compound  space group  functional  result
Ga1 Gd4 Hg2 Pt1  #47  DFT (PBEsol)  length of lattice vector a 3.602 Å; b 7.074 Å; lattice constant c 7.356 Å; crystal density 11.47 g cm⁻³; average nearest-neighbour interatomic distance 3.073 Å; d_min(Gd–first shell) 3.021 Å
Mo2 Si2 V1  #127  DFT (r2SCAN)  length of lattice vector a 6.456 Å; lattice constant c 3.329 Å; crystal density 7.156 g cm⁻³; average nearest-neighbour interatomic distance 2.471 Å; d_min(V–first shell) 2.518 Å; d_max from V to its first coordination shell 2.518 Å